Computed values

Compound	Symmetry	Functional	Remark	PtCo$_2$Ni$_2$Al$_5$–PtCo$_2$Ir$_2$Al$_5$ mixing energy (R3m endmembers as reference) [meV/atom]
monoclinic Pt$_2$Co$_4$NiIr$_3$Al$_{10}$	Cm, No. 8	DFT (PBEsol)	doubtful: the cell and its end members may not have kept one structure	6.863